First-principles data

- InSSe (C2/m, No. 12): PET-MAD-S 1.6+D3(BJ) (machine-learned potential) (remark: without LO-TO splitting) highest zone-center phonon frequency 325 cm⁻¹
- MoTaW5 (Fmm2, No. 42): DFT-PBEsol (remark: without LO-TO splitting) highest zone-center phonon frequency 244 cm⁻¹
- BCaPt3 (P4mm, No. 99): hybrid DFT (HSE06) (remark: without LO-TO splitting) highest zone-center phonon frequency 604 cm⁻¹
- Ti6CoAu (I4/mmm): SevenNet-l3i5 (machine-learned potential) (remark: doubtful: it relaxed to a cell whose proportions differ from the given one's by over 8%; without LO-TO splitting) highest zone-center phonon frequency 222 cm⁻¹
- O8SrV3 (P21/m, No. 11): SevenNet-0 (machine-learned potential) (remark: without LO-TO splitting) highest zone-center phonon frequency 936 cm⁻¹
- antiperovskite InLa3N (Pm-3m, No. 221), (001) in-plane biaxial strain of +4.5%, no out-of-plane cell relaxation: DFT (r2SCAN) (remark: without LO-TO splitting) highest zone-center phonon frequency 283 cm⁻¹
- BaMnAlIn2 (P4/mmm): DFT-PBEsol (remark: without LO-TO splitting) highest zone-center phonon frequency 391 cm⁻¹
- Cd2O10P2U (C2/m, No. 12): PBEsol+U (remark: without LO-TO splitting) highest zone-center phonon frequency 1057 cm⁻¹